We ran PBEsol on Li2In2SeS3 in C2 and found that its average volume per atom is 23.2 Å³ per atom.
When tetragonal BeOsSn in I4mm is calculated with LDA, the average volume per atom is 13.9 Å³ per atom.
We ran r²SCAN on monoclinic NbP2 in C2/m (-0.5% biaxial strain in the (001) plane) and found that its average volume per atom is 16.0 Å³ per atom.
When Sc4GeSe2Te in P2/m is calculated with optPBE-vdW, the average volume per atom is 22.3 Å³ per atom.